Calculated properties

Crystal; Symmetry; System; Method; Length of the most stretched Ga–Sb bond at 17.5% shear strain [Å]; Length of the most stretched Ga–Sb bond at 21% shear strain [Å]; Length of the most stretched Ga–Sb bond at 24.5% shear strain [Å]; Length of the most stretched Ga–Sb bond at 28% shear strain [Å]; Length of the most stretched Ga–Sb bond at 31.5% shear strain [Å]; Length of the most stretched Ga–Sb bond at 35% shear strain [Å]
GaSb; #216; fully relaxed (111)[1-10] shear deformation; DFT-r2SCAN; 2.692; 2.705; 2.718; 2.731; 2.743; 2.758